{"compound": "the reaction Ni(CH2CHCH2)(Cp)* → Ni(CH2CHCH)(Cp)* + H* on Ni(111)", "method": "rev-vdW-DF2", "remark": "the barrier may be too low, as DFT didn't follow the whole path", "C–H distance in the transition state, breaking bond [angstrom]": 1.50, "modulus of the imaginary harmonic frequency of the transition structure on a rigid slab [cm⁻¹]": 456, "net Bader charge on the adsorbate in the activated complex [e]": -0.12, "ΔZPE‡ (forward) [eV]": -0.13}
{"compound": "β-Si3N4(0001) surface with OH and NH densities of 6.0 and 6.0 nm⁻², respectively", "system": "reaction Ru(dmbd)(CO)3 → Ru(dmbd)(CO)2* + CO (Ru(dmbd)(CO)3 = tricarbonyl(2,3-dimethylbutadiene)ruthenium), 1.50 nm² cell, gas at 10 Pa", "method": "transition-state theory on optB88-vdW//r2SCAN+rVV10", "remark": "r2SCAN+rVV10 missed its lab check on sticking probabilities; the slab has a lower form; with estimated vibrations", "common logarithm of the net per-site reaction rate in s⁻¹ at 150 °C, competition from other reactions ignored": -10.0, "common logarithm of the net per-site reaction rate in s⁻¹ at 250 °C, competition from other reactions ignored": -8.3, "common logarithm of the net per-site reaction rate in s⁻¹ at 350 °C, competition from other reactions ignored": -7.1, "common logarithm of the net per-site reaction rate in s⁻¹ at 450 °C, competition from other reactions ignored": -6.3}
{"compound": "bare NiAl (110) substrate", "system": "N atom (bonded to 2 C and Si) of intact adsorbed SiH(NMe2)3, coverage 1.08 per nm²", "method": "r2SCAN on r2SCAN+rVV10 geometries", "remark": "at best metastable, as a reacted form is lower; the hole is probably overscreened in this small cell; a charge-transfer final state, so the main line may lie higher", "Bader charge on N in the core-hole state, including the charge of the hole [e]": -1.34, "screening electrons gained by the adsorbate with the core hole (Bader count, which overstates charge transfer)": 0.58}
{"compound": "neutral Cs atom interacting with a neutral Hf atom in vacuum", "system": "lowest electronic state found, relative to the separate atoms", "method": "scalar-relativistic MP2", "remark": "not checked against measurements; lacks spin-orbit coupling, which matters here", "energy relative to the separated atoms at R = 2 Å [eV]": 7.239, "energy relative to the separated atoms at R = 2.4 Å [eV]": 1.586, "energy relative to the separated atoms at R = 2.6 Å [eV]": 0.710, "energy relative to the separated atoms at R = 2.8 Å [eV]": 0.318, "energy relative to the separated atoms at R = 3 Å [eV]": 0.199}
{"compound": "bare TiN(100)", "system": "N atom (bonded to H and 2 C) of intact adsorbed imidazole, coverage 0.86 per nm²", "method": "RPBE ΔSCF on r2SCAN+rVV10 geometries", "remark": "its lab check passed, but had no case like this; the hole is probably overscreened in this small cell; a charge-transfer final state, so the main line may lie higher", "Fermi-referenced N 1s XPS binding energy calibrated to a single measured peak [eV]": 401.73, "XPS chemical shift of N 1s from the substrate component [eV]": 4.51}
{"compound": "process e⁻ + SiCl(SH) → SiCl⁻ + SH (DEA, gas phase)", "method": "B2GP-PLYP-D3(BJ)//ωB97X-D3(BJ)", "remark": "not checked against measurements", "0 K thermochemical threshold energy [eV]": 2.43}
{"compound": "neutral K atom interacting with a neutral Sc atom in vacuum", "system": "lowest electronic state found, the interaction energy over the bare nuclei's repulsion", "method": "scalar-relativistic r2SCAN", "remark": "not checked against measurements", "interatomic screening function at 0.5 Å separation": 0.0763, "interatomic screening function at 0.6 Å separation": 0.0553, "interatomic screening function at 0.7 Å separation": 0.0404, "interatomic screening function at 0.8 Å separation": 0.0285, "interatomic screening function at 0.9 Å separation": 0.0202, "interatomic screening function at 1 Å separation": 0.0153}
{"compound": "thermal ALD of Rh on Rh(111) from Rh(Me-amd)(CO)2, then N2H4", "system": "doses: 10 Pa for 2 s then 100 Pa for 10 s, with 5 s purges, Me-amd: N,N'-dimethylacetamidinate", "method": "a mean-field microkinetic model on rev-vdW-DF2 (worse than guessing on published processes)", "remark": "this model missed its lab check; the model has no sink for the precursor's carbon, so any that stays limits growth; no growth of Rh, with solid C favoured; that may be false, as this functional puts deposition too far uphill", "net Rh growth per cycle at 100 °C [atoms/nm²]": 0.00, "net Rh growth per cycle at 200 °C [atoms/nm²]": 0.018}